DFT results

With HSE06, we obtain for Ag$_2$MgSiS$_3$Se [Cm] a cell volume per atom of 22.7 Å³ per atom.
With PBEsol+DMFT, we obtain for beta-TiBr$_3$ (pressurized to 3 GPa) a calculated bandgap energy of 0.00 eV.
Calculations on Fr$_2$NbOF$_5$ [I4mm] with r²SCAN yield a calculated bandgap energy of 5.02 eV.
Calculations on cesium telluride (Cs$_2$Te$_5$) [C2/m] with PBEsol yield a heat of formation of -0.56 eV atom⁻¹.
Calculations on cesium palladium hydride (Cs$_2$PdH$_4$) [I4/mmm] with HSE12s yield a calculated bandgap energy of 3.74 eV.
Calculations on ZnO2 [Pa-3] (-1.5% biaxial strain in the (001) plane) with AM05 yield a strain energy of 3.917 meV atom⁻¹ and an average in-plane stress (tensile positive) of -4.150 GPa.
Calculations on La$_2$CuPtAu$_2$Ge$_4$ [C222] with PBEsol yield a heat of formation of -0.69 eV atom⁻¹.
With r²SCAN+rVV10, we obtain for intermetallic MoFe$_4$ [Fmmm] a DOS within ~0.4 eV of E$_F$ of 0.711 states/eV per atom, a spin polarization near the Fermi level of -7.08 % and a largest local spin magnetic moment μ$_{spin}$ of 2.746 μ_B.
Calculations on Ga$_2$Al$_2$As$_3$Sb [C2] with PBEsol yield an aggregate compressional wave velocity V$_P$ of 4.998 km/s, a polycrystalline shear wave velocity of 2.854 km/s and a Debye temperature from elastic constants of 326.6 K.
Calculations on cesium rubidium telluride (CsRbTe) [P4/nmm] with PBEsol (remark: doubtful) yield a m$_h$* (harmonic average over directions) of 2.361 m₀.
With HSE06, we obtain for intermetallic Ca$_4$Pd$_4$ZnAg [C2/m] a calculated bandgap energy of 0.00 eV.
Calculations on barium rhodium tantalum oxide (Ba$_2$RhTaO$_6$) [Fm$\bar{3}$m] with r²SCAN yield a Poisson's ratio from the Hill-averaged bulk and shear moduli of 0.260, an aggregate compressional wave velocity V$_P$ of 6.199 km/s, a polycrystalline shear wave velocity of 3.529 km/s and a Debye temperature from elastic constants of 492.6 K.
With DSH, we obtain for AlPTeSe$_3$ [P1] a calculated smallest direct gap of 2.222 eV.
Calculations on thallium indium chloride (TlInCl$_3$) [R3] (+1.5% (0001) biaxial strain) with PBEsol (remark: without LO-TO splitting) yield an ω$_{max}$(Γ) of 248 cm-1.
With PET-OMAD-S (machine-learned potential), we obtain for intermetallic Ir$_3$PtAl$_4$ [P4/mmm] a lowest zone-center optical phonon frequency (negative if imaginary) of 56.18 cm-1.
Calculations on CuC2N2Te2 [P-1] with r²SCAN+D3(BJ) yield a cell volume per atom of 20.5 Å³ per atom.